r²SCAN predicts that MnAl3 (Pmmn) has a density of electronic states at ε_F of 0.21 per eV per atom.
r²SCAN predicts that orthorhombic La3Co2Zn3 (Cmcm) has a density of electronic states at ε_F of 0.71 per eV per atom.
r²SCAN predicts that Fe2CrGa (F-43m) has a density of electronic states at ε_F of 0.80 per eV per atom.
r²SCAN predicts that tetragonal La2Co3CuGe4 (P-4m2) has a density of electronic states at ε_F of 0.65 per eV per atom.
r²SCAN predicts that Ba4GeSb (C2/c) has a density of electronic states at ε_F of 0.47 per eV per atom.
r²SCAN predicts that rhombohedral ScCu9Ga2 (R-3m) has a density of electronic states at ε_F of 0.46 per eV per atom.
r²SCAN gives hexagonal ordered Sc2Ga0.5Al0.5N (P-6m2) a density of electronic states at ε_F of 0.53 per eV per atom.
r²SCAN gives rhombohedral SrAu9Sn2 (R-3m) a density of electronic states at ε_F of 0.32 per eV per atom.